DFT results

O_P-doped InAlP₂ (P-4m2) at 3.12% site fraction, 6.8×10²⁰ O/cm³, ordered alloy supercell, periodic charge-neutral doping, pristine r2SCAN lattice constants, SOC not included
functional: DFT-r2SCAN
remark: not checked against measurements; one dopant per cell can't show mixed charge states
number of free carriers per dopant in the host's bands: 0.00

polar orthorhombic HfO₂ (#29), F_O–Zr_Hf complex, charge 0, spin 1/2, on the O site with 3 Hf at a mean 2.10 Å, about C1 symmetry, nucleus: Hf with 7 O at 2.06 to 2.25 Å, 3.22 Å from the atom with the most spin
functional: PBEsol on HSE06 geometries
remark: hardly checked against measurements for such a metal; the electron may be partly the host's own; the isotropic part lacks core polarization
isotropic ¹⁷⁷Hf hyperfine coupling a: -5.73 MHz
axial ¹⁷⁷Hf hyperfine coupling b (A∥ = a + 2b): 4.36 MHz

ferroelectric LiNbO₃, point defect Rh_Li
functional: DFT-r2SCAN
distance from the Rh atom to its nearest neighbour, O (charge +2): 2.04 Å
displacement of the Rh atom from the lattice site (charge +2): 0.22 Å
distance from the Rh atom to its nearest neighbour, O (charge 0): 2.20 Å
displacement of the Rh atom from the lattice site (charge 0): 0.25 Å
distance from the Rh atom to its nearest neighbour, O (charge -2): 2.01 Å
displacement of the Rh atom from the lattice site (charge -2): 0.97 Å

Ge-doped Ir Σ5 (210)[001] symmetric tilt grain boundary (fcc), 1 solute atom per 0.83 nm²
functional: RPBE
remark: the same calculation in r2SCAN missed its lab check
segregation energy from a substitutional site in bulk Ir (negative if bound) (most stable site): -1.15 eV

reaction 1/3 Al(CH3)3(g) + 1/3 [CuCl]3(g) → Cu(s) + 1/3 AlCl3(g) + CH3(g)
functional: ωB97M-V with measured sublimation enthalpies
remark: this method missed its lab check
reaction enthalpy at 298 K: 0.66 eV

Si(111), with one H on each top Si atom, surface Si atom (bonded to 3 Si, and to S of the adsorbate; 0.6 Å below the adsorbate-free surface's top heavy atom) beside adsorbed atomic S, coverage 0.87 per nm²
functional: r2SCAN+rVV10
remark: at best metastable, as a reacted form is lower; a bond of the surface opens
shortest bond length Si-Si: 2.31 Å
longest bond length Si-Si: 2.44 Å
bond length Si-S (to the adsorbate): 2.19 Å

Mo₃Si (#223), vanadium hopping between interstitial positions
functional: DFT-r2SCAN
remark: not checked against measurements
migration barrier (in all three dimensions): 0.67 eV
solution energy at the highest saddle (against bulk V): 6.99 eV

reaction Co(tmeda)Cl2* → Co(tmeda)Cl* + Cl* on Si-terminated CoSi2(111) precovered with 8.1 Cl per nm², 1.49 nm² cell, tmeda: tetramethylethylenediamine
functional: r2SCAN+rVV10//rev-vdW-DF2
remark: the same calculation in rev-vdW-DF2 missed its lab check on clean surfaces' barriers; the surface itself rearranges; the barrier may be far too high, as the path may not begin at the reactant's lowest pose; only an estimate, as no saddle converged
activation barrier from the adsorbed reactant: 2.12 eV

rhombohedral BaTiO3 (R3m), interstitial Fe
functional: DFT-HSE06
remark: this charge state isn't settled
distance from the Fe atom to its nearest neighbour, O (charge +4): 1.78 Å
distance from the Fe atom to its nearest neighbour, O (charge +3): 1.81 Å
distance from the Fe atom to its nearest neighbour, O (charge +2): 1.89 Å
distance from the Fe atom to its nearest neighbour, O (charge +1): 1.92 Å
distance from the Fe atom to its nearest neighbour, O (charge -2): 1.96 Å

amorphous In-Ga-Zn-O (In:Ga:Zn = 4:1:1), O atom (bonded to 3 In and 1 Zn; 3.30 Å from the defect) at interstitial H (charge -1; as a hydroxyl; nearest metals Zn at 2.4 Å, In at 2.7 Å, In at 3.1 Å, Ga at 3.1 Å and Ga at 3.2 Å)
functional: LAK on r2SCAN geometries
remark: such values missed their lab check; a learned potential made the glass; it may ionize in a larger cell; metals trap two of the electrons, and in HSE06 such forms are almost never as stable as charge +1; includes a lasting rearrangement of the glass
quadrupole coupling C_Q of ¹⁷O: 2.21 MHz

amorphous oxide of Ga and Zn in the atomic ratio 1:5, Zn atom (neighbours O at 1.96, 1.98 and 1.99 Å; H at 1.67 Å; nearest metal Zn at 2.96 Å; 1.67 Å from the defect) at interstitial H (charge -1; as H on metal; nearest metals Zn at 1.7 Å, Zn at 1.8 Å, Zn at 2.9 Å, Zn at 3.0 Å and Ga at 3.1 Å)
functional: LAK on r2SCAN geometries
remark: such values missed their lab check; a learned potential made the glass; usually not the lowest form at this charge
quadrupole coupling C_Q of ⁶⁷Zn: 14.9 MHz
field-gradient asymmetry η: 0.15

sapphire (Al₂O₃), Si_Al–Zr_Al complex, charge +1, spin 1/2, about C1 symmetry, nucleus: Al with 6 O at 1.83 to 2.03 Å, 3.53 Å from the atom with the most spin
functional: DFT-HSE06
remark: this charge is never the stable one
quadrupole coupling eQVzz/h of ²⁷Al: -7.22 MHz
field-gradient asymmetry η: 0.32
net spin on the atom (in its Voronoi cell): 0.005 electrons
net s spin on the atom (in its PAW sphere): 0.003 electrons
net p spin on the atom (in its PAW sphere): 0.002 electrons
net d spin on the atom (in its PAW sphere): 0.001 electrons

wurtzite GaN (P63mc), Li on Ga's site next to Mg on Ga's site, charge -1, spin 1, about Cs symmetry, nucleus: Ga with 4 N at 1.95 Å, 5.99 Å from the atom with the most spin
functional: DD-PBE0 on HSE06 geometries
remark: the isotropic part lacks core polarization
isotropic ⁶⁹Ga hyperfine coupling a: -6.06 MHz
axial ⁶⁹Ga hyperfine coupling b (A∥ = a + 2b): 0.26 MHz

unpassivated InAs(110) surface, reaction Ti(NMe2)4 → Ti(NMe2)3* + NMe2* (dissociative adsorption), A = 1.57 nm² per surface cell
functional: RPBE//r2SCAN+rVV10
remark: r2SCAN+rVV10 missed its lab check on barriers; a higher saddle may lie on the way; the saddle covers only a later part of the step
activation barrier (from the adsorbed state): 0.75 eV
transition-state energy (relative to the separated reactants): 1.34 eV
overall barrier (largest rise from any state to a later one): 1.34 eV

bare anatase TiO2(101), ordered monolayer of the carboxylic acid C7H5F9O2 (R-COOH → RCOO* + H*, R = 1H,1H,2H,2H-perfluorohexyl, H* on a surface anion)
functional: optB88-vdW on rev-vdW-DF2 geometries
remark: not checked against measurements; a small difference, which magnifies errors
reaction energy per added molecule (on going from 2.07 to 2.58 per nm², negative if favourable): -2.4 eV
reaction energy per added molecule (on going from 2.58 to 3.45 per nm², negative if favourable): -1.6 eV

single Hf atom on suspended h-BN monolayer containing one Stone-Wales (5-7-7-5) defect, adsorbed from above
functional: r2SCAN+rVV10
remark: this method missed its lab check; the atom heals the defect
height above the sheet's mid-plane: 0.93 Å

W-for-Ru substitution at the CSL interface of RuAl(110) and TiN(111) (N-terminated), interfacial solute density of one atom per 1.64 nm², 13:21 surface cells in coincidence at 11.3°, TiN side strained by 1.7% and -1.2%
functional: DFT-PBEsol
remark: not checked against measurements; an idealized interface, with no sites tried inside the TiN
segregation energy from a substitutional site in bulk RuAl (negative if bound) (most stable site): -1.51 eV

reaction Mo(acac)3(g) + 3/2 CH3CH(CH3)OH(g) → Mo(s) + 3/2 CH3C(CH3)O(g) + 6 C2H4(g) + 3 CO2(g), acac: acetylacetonate
functional: RPBE//rev-vdW-DF2
remark: this method missed its lab check, putting depositions too far uphill
electronic reaction energy: 3.18 eV
reaction free energy with each gas at 1 bar (200 °C): -3.47 eV
reaction free energy with each gas at 1 bar (300 °C): -4.72 eV
reaction free energy with each gas at 1 bar (400 °C): -5.96 eV

Zr-O bond breaking by H₃PO₄(aq) in ZrO₂ modeled as a Zr(OH)₂F-OZr(OH)₃ cluster, 3 additional explicit waters, etchant concentration 1 mol/L, via initial coordination of the entering group to the metal
functional: r2SCAN-D4/SMD//B3LYP-D4
remark: this method missed its lab check; the metal has fewer neighbors than in many solids, so may react far more easily than its film; the metal may hold too few waters; ωB97M-V's barriers on metals are below measured ones; forms with a further bridge, which can be much lower, were left out
Gibbs energy barrier at 25 °C (largest rise from the reactants or any minimum reached first, even off the path): 43.3 kJ/mol
log10 of the Eyring rate per bond in s⁻¹ (25 °C, 1 mol/L of etchant): 5.2

rutile GeO₂, point defect W_Ge, charge +1, spin 1/2, about D2h symmetry, nucleus: Ge with 6 O at 1.87 to 1.94 Å, 3.47 Å from the atom with the most spin, mean of 4 alike
functional: PBEsol on HSE06 geometries
quadrupole coupling eQVzz/h of ⁷³Ge: 16.9 MHz
net spin on the atom (in its Voronoi cell): 0.006 electrons

amorphous In-Ga oxide (In:Ga = 3:1), O atom (bonded to 3 In and 1 Ga; 3.93 Å from the defect) at interstitial H (charge +1; as a hydroxyl; nearest metals In at 2.4 Å, In at 2.6 Å, Ga at 2.8 Å, In at 2.8 Å and In at 3.0 Å)
functional: DFT-r2SCAN
remark: such values missed their lab check; a learned potential made the glass; includes a lasting rearrangement of the glass
quadrupole coupling C_Q of ¹⁷O: 1.85 MHz
field-gradient asymmetry η: 0.05

one extra Ni atom in amorphous SiC:H containing 42% H, ensemble mean over amorphous models, lowest-energy site in each
functional: DD-PBE0 on r2SCAN geometries
remark: not checked against measurements; the glass is a bond-switching model
transition level above valence band (+2/+1): 0.55 eV
transition level above valence band (+1/0): 0.91 eV
transition level above valence band (0/-1): 2.97 eV

F-43m 3C-SiC with Zn impurities filling 3.12% of the C sites (N_Zn = 1.5×10²¹ cm⁻³), neutral dopants in a periodic supercell, undoped r2SCAN lattice parameters, without SOC
functional: TASK on r2SCAN geometries
remark: not checked against measurements; one dopant per cell can't show mixed charge states
number of free carriers per dopant in the host's bands: 0.00

Ge–O bond cleavage in Ge(OH)F₂-OSiH₃ (a cluster model of SiGe oxide) by HCl in aqueous solution, with 3 extra waters treated explicitly, 1 mol L⁻¹ preassembled etchant, via an associative path other than the lowest path identified
functional: LC-ωPBE-D3(BJ)/SMD//B3LYP-D4
remark: this method missed its lab check
Gibbs energy barrier at 25 °C (largest rise from the reactants or any minimum reached first): 48.5 kJ/mol

gas-phase VOCl₃ + (CH₃)₃CNH₂ ⟶ VO((CH₃)₃CNH)Cl₂ + HCl
functional: r2SCAN-D4//ωB97X-D3(BJ)
remark: the same calculation in ωB97M-V missed its lab check on activation energies
activation enthalpy at 298 K (from separated reactants, singlet path): 30.8 kJ/mol

MgO (#225), point defect Au_Mg, charge 0, spin 1/2, about D4h symmetry, nucleus: Mg with 6 O at 2.04 to 2.11 Å, 4.24 Å from the atom with the most spin, mean of 4 alike
functional: DFT-HSE06
remark: the isotropic part lacks core polarization
isotropic ²⁵Mg hyperfine coupling a: -3.07 MHz
axial ²⁵Mg hyperfine coupling b (A∥ = a + 2b): -0.44 MHz

a-SiO₂ (4.1 OH/nm²), band of the Si-O stretch of O bonded to Hf and Si (mixed with the antisymmetric Hf-O stretch of O bonded to Hf and Si; the lower in wavenumber of 2 such; one mode per cell) at the reacting site after the step (O)2HfCl2* + H2O → (O)2HfCl(OH)* + HCl (earlier: HfCl4 binds at O-H and loses Cl as HCl, then the grafted group loses Cl as HCl to another O-H), in-plane cell area of 1.5 nm²
functional: DFT-PBEsol
remark: not checked against measurements; one small patch, and a learned potential made the glass; the product may have lower forms; rough, from few k-points
infrared intensity (per cell, summed over both in-plane directions): 1200 km/mol

am-InGaZnO₄, In atom (with a share of the trapped electrons; neighbours O at 2.08, 2.17 and 2.26 Å; nearest metal Ga at 2.64 Å; 1.57 Å from the defect) at an O vacancy with one H 2.2 Å away (charge -1; as H on metal; the missing O was bonded to 1 In, 1 Ga and 1 Zn; the metals nearest to the vacant site are In at 1.6 Å, Ga at 1.7 Å, Zn at 2.5 Å, Zn at 2.7 Å and Ga at 3.7 Å)
functional: r2SCAN ΔSCF
remark: not checked against measurements; a learned potential made the glass; metals trap two of the electrons, and in HSE06 such forms are almost never as stable as charge +1; without the cell's charged background, about 0.2 eV higher per unit of positive charge
core-level In 3d binding-energy shift (relative to its element's mean in the defect-free film): -0.06 eV

β-Si3N4(0001) with 6.0 NH2 and 6.0 NH per nm², reaction N-ZrCl3* + NH3 + NH3 → N-ZrCl2(NH2)* + NH3·HCl (co-reactant's ligand exchange; following N-H* + ZrCl4 → N-ZrCl3* + HCl; the grafted Zr is bonded to one N and three NH2 of the surface), 1.50 nm² cell
functional: transition-state theory on HSE06-D3(BJ)//r2SCAN+rVV10
remark: r2SCAN+rVV10 missed its lab check on barriers; the products lie above the transition state
log10 of the rate constant of crossing the barrier in s⁻¹ (from the adsorbed state, 100 °C): 1.1
log10 of the rate constant of crossing the barrier in s⁻¹ (from the adsorbed state, 200 °C): 3.0
log10 of the rate constant of crossing the barrier in s⁻¹ (from the adsorbed state, 300 °C): 4.2
log10 of the rate constant of crossing the barrier in s⁻¹ (from the adsorbed state, 400 °C): 5.1

Zr on Si's site near the interface of orthorhombic Hf0.5Zr0.5O2(100) on amorphous SiO2, 5.9 Å into the amorphous SiO2 from interface 1, at a site bonded to 4 O
functional: DFT-HSE06
remark: one site in one model; shallow levels aren't counted
stable charge across the gap of orthorhombic Hf0.5Zr0.5O2: 0.00 e

4H-SiC (P63mc), Be on Si's site next to Ti on Si's site, 4H polytype, charge 0, spin 1, on the hexagonal site of Si and the quasi-cubic site of Si, about Cs symmetry, nucleus: Si with 4 C at 1.87 to 1.90 Å, 1.87 Å from the atom with the most spin, mean of 2 alike
functional: r2SCAN on HSE06 geometries
net spin on the atom (in its Voronoi cell): 0.007 electrons

complex of one oxygen vacancy and 2 fluorine atoms near the interface of HfO₂ on Ge(001), 0.4 Å from the upper (001) face of Ge, interface 1, into amorphous HfO₂
functional: DFT-HSE06
remark: one site in one model; one charge is only metastable; includes a wider rearrangement of the stack; this method missed its lab check
transition level above valence band of Ge (0/-1): 1.12 eV
transition level above valence band of Ge (0/-2): 0.87 eV